Calculated properties

- rhombohedral Pb₁₀Ir₆O₂₇ (space group R3m, No. 160), neutral vacancy on the O sublattice (VO), O-rich conditions: r2SCAN meta-GGA E_form 0.34 eV